First-principles data

r²SCAN gives Sr3Pd3Ga8 (space group Immm) a 4d orbital population per Pd atom (occupied states) of 9.4, an occupied Pd 4d band center relative to the Fermi level of -3.17 eV, a 4s orbital population per Ga atom (occupied states) of 1.2, an occupied Ga 4s band center relative to the Fermi level of -6.36 eV, a 4p orbital population per Ga atom (occupied states) of 2.3 and an occupied Ga 4p band center relative to the Fermi level of -2.81 eV.
r²SCAN gives Sc2AgAl9 (space group P4/mmm) an average Bader volume of Sc of 11.6 Å³, an average Bader volume of Ag of 21.4 Å³ and an average Bader volume of Al of 17.6 Å³.
r²SCAN gives Ca4MgZnIn2 (space group R-3m) an imaginary dielectric function ε2 (interband only) at 0.5 eV of 98, an imaginary dielectric function ε2 (interband only) at 0.75 eV of 45, an imaginary dielectric function ε2 (interband only) at 1 eV of 18, an imaginary dielectric function ε2 (interband only) at 1.25 eV of 11, an imaginary dielectric function ε2 (interband only) at 1.5 eV of 12 and an imaginary dielectric function ε2 (interband only) at 2 eV of 16.
r²SCAN gives ScVRu2 (space group P4/mmm) a 3d orbital population per Sc atom (occupied states) of 1.9, an occupied Sc 3d band center relative to the Fermi level of -2.50 eV, a 3d orbital population per V atom (occupied states) of 3.7, an occupied V 3d band center relative to the Fermi level of -2.89 eV, a 4d orbital population per Ru atom (occupied states) of 7.4 and an occupied Ru 4d band center relative to the Fermi level of -2.96 eV.